MACE-MPA-0 (machine-learned potential) gives LiZrCu2Au2 (Imm2) (remark: doubtful: the cell and its end members may not have kept one structure) a ΔE_mix vs. F4̄3m LiZrCu₄ and F4̄3m LiZrAu₄ of -77.95 meV per atom.
MACE-MPA-0 (machine-learned potential) gives the (101) surface plane of tetragonal CuInSn (P4₂/mmc) (t_film = 3.6 Å) a surface energy of 0.50 J m⁻².
HSE03 gives monoclinic CoPd₂ (C2/m) a calculated band-gap energy of 0.00 eV.
DFT-r2SCAN gives the (101̄1) surface plane of rhombohedral Ti₇Co₆ (R3̄m) (t_film = 4.2 Å) (remark: doubtful) an E_vac − EF of 3.93 eV.